When AuLaSn in P6$_3$/mmc, no. 194 is calculated with GGA-PBEsol, the N(E) within ~0.2 eV of E$_F$ is 0.415 states/eV per atom, the intraband plasma frequency ω$_p$ (isotropic average) is 1.991 eV, the intraband plasma energy for polarisation parallel to the basal plane is 2.265 eV, the ω$_p$ ∥ c is 1.274 eV, the ρ × λ (directional average) is 56.23 10⁻¹⁶ Ω m² and the basal-plane resistivity scaling figure of merit (ρ$_{0λ}$) is 46.35 10⁻¹⁶ Ω m².

We ran HSE on F$_3$GaV in Pm$\bar{3}$m, no. 221 and found that its mass per unit volume is 4.141 g/cm^3, its ⟨d$_{NN}$⟩ is 2.244 Å, its cell parameter a is 4.146 Å and its ⟨d⟩ from the Ga site to its 12 NNs is 2.931 Å.